DFT results

HISS predicts that N incorporated on the O sublattice (NO) in hexagonal La2O3 (space group P-3m1) (spin state with total moment 0 μB for defect charge +1 and 1 μB for defect charge 0, metastable form of the defect at charge +1) (remark: one charge is never the lowest (negative U); a lower electronic state was found; such values missed their lab check) has a PL FWHM (0 K, electron capture, initial charge +1) of 0.44 eV. HISS gives Sn incorporated on the Zn sublattice (SnZn) in zinc blende ZnSe (spin state with total moment 0 μB for defect charge +2 and 1 μB for defect charge +1) (remark: such values missed their lab check) a PL FWHM (0 K, electron capture, initial charge +2) of 0.28 eV and an emission bandwidth at 0 K for hole capture by a center of charge +1 of 0.25 eV. HISS gives a H–Ti defect pair (H_i–Ti_Hf) in monoclinic HfO2 (space group P21/c) (spin state with total moment 0 μB for defect charge -1 and 1 μB for defect charge -2, metastable form of the defect at charge -2) (remark: one charge is never the lowest (negative U); the pair isn't bound at some charges; one vibration describes it poorly; the host also self-traps holes; such values missed their lab check) an emission bandwidth at 0 K for hole capture by a center of charge -2 of 0.39 eV. DFT-HSE06 gives Au on Zr's site in monoclinic ZrO2 (space group P21/c) (net spin 1 μB at charge -2 and 0 μB at charge -3, in a metastable form at charge -2) (remark: it has rearranged away from the named sites; one vibration describes it poorly; the host also self-traps holes; such values missed their lab check) an emission bandwidth at 0 K for hole capture by a center of charge -3 of 0.38 eV. DFT-HSE06 gives Zn on Si's site next to interstitial O in diamond cubic Si (space group Fd-3m) (net spin 0 μB at charge 0 and 1 μB at charge -1, in a metastable form at charge 0) (remark: such values missed their lab check) an emission bandwidth at 0 K for hole capture by a center of charge -1 of 0.13 eV. DFT-HSE06 gives a vacant Al site (VAl) in rhombohedral perovskite AlLaO3 (spin state with total moment 2 μB for defect charge +1 and 1 μB for defect charge 0, metastable form of the defect at charge 0) (remark: the same atoms are lower as another defect; such values missed their lab check) a PL FWHM (0 K, electron capture, initial charge +1) of 0.57 eV. DD-r²SCAN predicts that a H–Mg defect pair (H_i–Mg_Al) in wurtzite AlN (space group P63mc) (spin state with total moment 1 μB for defect charge -1 and 0 μB for defect charge -2) (remark: one charge is never the lowest (negative U); the pair isn't bound at some charges; such values missed their lab check) has a PL FWHM (0 K, electron capture, initial charge -1) of 0.84 eV and an emission bandwidth at 0 K for hole capture by a center of charge -2 of 0.66 eV. DFT-r2SCAN gives Rh incorporated on the Ga sublattice (RhGa) in zinc blende GaP (space group F-43m) (spin state with total moment 0 μB for defect charge +2 and 1 μB for defect charge +1) (remark: one charge would lose its carrier to a band; such values missed their lab check) a PL FWHM (0 K, electron capture, initial charge +2) of 0.15 eV. HISS gives a vacancy of Be in wurtzite BeO (space group P63mc) (net spin 1 μB at charge -1 and 0 μB at charge -2) (remark: such values missed their lab check) a PL FWHM (0 K, electron capture, initial charge -1) of 0.98 eV and an emission bandwidth at 0 K for hole capture by a center of charge -2 of 0.83 eV. DFT-r2SCAN predicts that Pt incorporated on the Ti sublattice (PtTi) in rutile TiO2 (spin state with total moment 1 μB for defect charge -1 and 0 μB for defect charge -2) (remark: the spin is unsure; depends on the cell's size; the host also self-traps holes; such values missed their lab check) has an emission bandwidth at 0 K for hole capture by a center of charge -2 of 0.38 eV. HISS predicts that Hf on In's site next to a vacancy of Ga in InGaZnO4 (space group P2/m) (with its cations ordered, on the In site with 6 O neighbours at a mean 2.19 Å, net spin 0 μB at charge +2 and 1 μB at charge +1, in a metastable form at charge +2 and +1) (remark: the same atoms are lower as another defect; the spin is unsure; may be a broken-symmetry spin state; an unsure charge correction; such values missed their lab check) has a PL FWHM (0 K, electron capture, initial charge +2) of 0.50 eV. HISS gives Ni incorporated on the Mg sublattice (NiMg) in rock salt MgO (spin state with total moment 1 μB for defect charge +1 and 2 μB for defect charge 0) (remark: such values missed their lab check) a PL FWHM (0 K, electron capture, initial charge +1) of 0.85 eV. DFT-HSE06 gives the complex formed by a vacant Si site and vanadium incorporated on the Si sublattice in 4H-SiC (space group P63mc) (on a hexagonal Si lattice site and a quasi-cubic Si lattice site, respectively, total spin moment 2 μB in the -1 charge state and 1 μB in the -2 charge state) (remark: the spin is unsure; such values missed their lab check) a PL FWHM (0 K, electron capture, initial charge -1) of 0.33 eV and an emission bandwidth at 0 K for hole capture by a center of charge -2 of 0.34 eV. DFT-HSE06 predicts that a P–C defect pair (PGe–CGe) in alpha-Ge (spin state with total moment 1 μB for defect charge 0 and 0 μB for defect charge -1) (remark: the pair isn't bound at some charges; such values missed their lab check) has an emission bandwidth at 0 K for hole capture by a center of charge -1 of 0.13 eV. DFT-HSE06 gives Ir incorporated on the Ga sublattice (IrGa) in β-Ga2O3 (space group C2/m) (Ga site type: 6 × O at mean 2.00 Å, spin polarization 1 μB at q = +1 and 0 μB at q = 0) (remark: the host also self-traps holes; such values missed their lab check) an emission bandwidth at 0 K for hole capture by a center of charge 0 of 0.52 eV. DFT-HSE06 gives Ni incorporated on the Si sublattice (NiSi) in sinoite (Si2N2O) (spin state with total moment 5 μB for defect charge +1 and 4 μB for defect charge 0) (remark: the spin is unsure; such values missed their lab check) a PL FWHM (0 K, electron capture, initial charge +1) of 0.54 eV. DFT-HSE06 predicts that Si on N's site next to interstitial H in beta-Si3N4 (space group P63/m) (on the N site with 3 Si neighbours at a mean 1.74 Å, net spin 1 μB at charge -1 and 0 μB at charge -2, in a metastable form at charge -1) (remark: one charge is never the lowest (negative U); the pair isn't bound at some charges; such values missed their lab check) has a PL FWHM (0 K, electron capture, initial charge -1) of 0.67 eV and an emission bandwidth at 0 K for hole capture by a center of charge -2 of 0.54 eV. DFT-r2SCAN predicts that Ti incorporated on the Cd sublattice (TiCd) in cubic CdTe (spin state with total moment 1 μB for defect charge +1 and 2 μB for defect charge 0) (remark: such values missed their lab check) has a PL FWHM (0 K, electron capture, initial charge +1) of 0.13 eV and an emission bandwidth at 0 K for hole capture by a center of charge 0 of 0.13 eV. HISS gives Nb incorporated on the In sublattice (NbIn) in ZB InP (spin state with total moment 1 μB for defect charge +1 and 2 μB for defect charge 0) (remark: such values missed their lab check) a PL FWHM (0 K, electron capture, initial charge +1) of 0.16 eV and an emission bandwidth at 0 K for hole capture by a center of charge 0 of 0.16 eV. DD-r²SCAN gives a vacancy–Fe defect pair (VGa–FeGa) in hexagonal GaN (spin state with total moment 6 μB for defect charge -2 and 5 μB for defect charge -3, metastable form of the defect at charge -3) (remark: the spin is unsure; such values missed their lab check) an emission bandwidth at 0 K for hole capture by a center of charge -3 of 0.39 eV. HISS gives Mg on Hf's site next to interstitial H in HfZrO4 (space group Pc) (net spin 1 μB at charge 0 and 0 μB at charge -1, in a metastable form at charge 0) (remark: one charge is never the lowest (negative U); such values missed their lab check) a PL FWHM (0 K, electron capture, initial charge 0) of 0.63 eV. HISS predicts that a vacant Al site (VAl) in theta-Al2O3 (space group C2/m) (4-coordinate Al site, mean Al–O bond length 1.77 Å, spin-only moments 2 μB (charge -1) and 1 μB (charge -2), charge -2 in a higher-lying local minimum) (remark: such values missed their lab check) has a PL FWHM (0 K, electron capture, initial charge -1) of 0.80 eV and an emission bandwidth at 0 K for hole capture by a center of charge -2 of 0.80 eV. DFT-HSE06 predicts that O incorporated on the Sb sublattice (OSb) in zinc blende GaSb (space group F-43m) (spin state with total moment 1 μB for defect charge 0 and 0 μB for defect charge -1, metastable form of the defect at charge -1) (remark: one charge is never the lowest (negative U); such values missed their lab check) has an emission bandwidth at 0 K for hole capture by a center of charge -1 of 0.13 eV. HISS predicts that a H–P defect pair (H_i–P_Si) in alpha-quartz SiO2 (spin state with total moment 1 μB for defect charge -1 and 0 μB for defect charge -2, metastable form of the defect at charge -1) (remark: one charge is never the lowest (negative U); the pair isn't bound at some charges; such values missed their lab check) has a PL FWHM (0 K, electron capture, initial charge -1) of 0.68 eV and an emission bandwidth at 0 K for hole capture by a center of charge -2 of 0.65 eV.